Simulation summary

HSE06 hybrid DFT predicts that the tetragonal YNiSiN(100) surface (P4/nmm) (5.4-Å-thick slab) (remark: doubtful: it includes the strain energy of another functional's geometry) has a surface energy of 1.78 J/m2.
r2SCAN+D3(BJ)-ATM gives the tetragonal Sc2BiO2(101) surface (I4/mmm) (7.0-Å-thick slab) a surface energy of 1.12 J/m2.
r2SCAN meta-GGA predicts that monoclinic Ti2Rh2ZnCu (C2/m) (remark: doubtful: the cell and its end members may not have kept one structure) has an energy of mixing from TiRhZn and TiRhCu in the Cmcm structure of -5.657 meV/atom.
SevenNet-l3i5 (machine-learned potential) gives a neutral F vacancy in CsHgBiF6 (P312) (27-atom cell, from the pure elements) a defect formation energy of 2.94 eV.
LAK predicts that tetragonal AgAuInBSe4 (I-4) (remark: doubtful: it includes the strain energy of another functional's geometry) has an energy of formation of -0.28 eV/atom.
HSE06 hybrid DFT gives the (311) surface of Pd (Fm-3m) (3.5 Å film) a calculated band gap of 0.00 eV. In experiments on bulk Pd (Fm-3m), the band gap is 0 eV (a metal, no gap).
DFT (PBEsol) predicts that Sc substituting for Ti (site 1 of 2) in hexagonal BaTiO3 (P63/mmc) (1 in 6) (remark: doubtful) has a net spin moment of the cell of 0.127 μB and a largest spin moment on one atom of 0.013 μB.
PBEsol+U predicts that the rhombohedral Li3CuCl4(11-20) surface (R3m) (9.5-Å-thick slab) (remark: doubtful: it includes the strain energy of another functional's geometry) has a surface energy of 0.21 J/m2.
HSE06 hybrid DFT predicts that neutral Pt_Ge (site 1 of 3) in monoclinic Ti4Pt4Ge3Si (Cm) (simulation box of 36 atoms) has a calculated gap between filled and empty levels of 0.000 eV and a largest spin moment on one atom of 0.270 μB.
mBEEF predicts that tetragonal HfTe (I4_1md) has a volume of 22.6 Å³/atom.
PET-OMAD-S (machine-learned potential) gives neutral V_Mo in hexagonal TaMoS4 (P-6m2) (24-atom cell, chemical potentials of the pure elements) (remark: doubtful: it includes the strain energy of another functional's geometry) a defect formation energy of 6.64 eV.
r2SCAN meta-GGA gives Sr_Ca in tetragonal calcium sulfate (CaSO4) (I4_1/a) (on 1 of 8 sublattice sites) a lattice constant a of 4.875 Å, a lattice constant c of 11.70 Å, a mean distance from the doped site to its 8 nearest neighbours of 2.567 Å and a change in volume per atom of 1.644 %.
HSE06 hybrid DFT predicts that monoclinic Sn2Ge3Si7 (Pm) has a calculated widest gap near the Fermi level of 0.923 eV and a calculated gap between filled and empty levels of 0.923 eV.
HSE06 hybrid DFT predicts that As substituting for S (site 6 of 7) in a sheet of Hf5S7Se3 (1 in 14) has a calculated widest gap near the Fermi level of 1.229 eV and a calculated gap between filled and empty levels of 0.000 eV.
DFT-LDA gives Re2S3Se (P-1) a mean electron mass of 0.62 m_e.
r2SCAN meta-GGA predicts that a neutral As-on-Al antisite (site 1 of 3) in Ga2Al3As4Sb (Imm2) (30-atom cell) has a mean outward shift of the defect site's first shell of neighbours of 0.145 Å and a largest shift of a host atom of 0.151 Å.
rVV10 gives a two-dimensional crystal of monoclinic Nb2TiSe6 (C2/m) (thickness of 2 layers) a density of states within about 0.2 eV of the Fermi level of 0.637 states/eV per atom.
r2SCAN meta-GGA predicts that Au_Zn in cubic MgTl2ZnF6 (Fm-3m) (on 1 of 4 sublattice sites) has a net spin moment of the cell of 1 μB and a largest spin moment on one atom of 0.661 μB.
DFT (PBEsol) predicts that the orthorhombic BaMgS2(010) surface (Pmmn) (12.5-Å-thick slab) has a surface energy of 0.53 J/m2.
DFT-LDA gives the tetragonal HfCuGe2(100) surface (P4/nmm) (9.4-Å-thick slab) a density of states within about 0.2 eV of the Fermi level of 0.531 states/eV per atom.
DFT (PBEsol) gives tetragonal SrAcO2I (I4mm) an energy of formation of -2.91 eV/atom.
optB88-vdW gives the orthorhombic PtSnSe(100) surface (Pca2_1) (6.3-Å-thick slab) (remark: doubtful: it includes the strain energy of another functional's geometry) a surface energy of 1.05 J/m2.
DFT (PBEsol) predicts that P_Se (site 7 of 8) in monoclinic Mg3Cd2Zn3Se8 (Pm) (on 1 of 16 sublattice sites) (remark: doubtful: the moment doesn't fit the electron count, so bands are partly filled on this k-mesh) has a net spin moment of the cell of 0.555 μB and a largest spin moment on one atom of 0.211 μB.
DFT-LDA predicts that Nb_Cd in tetragonal cadmium diarsenide (CdAs2) (I4_122) (on 1 of 8 sublattice sites) (remark: doubtful: the moment doesn't fit the electron count, so bands are partly filled on this k-mesh) has a net spin moment of the cell of 1.141 μB and a largest spin moment on one atom of 0.918 μB.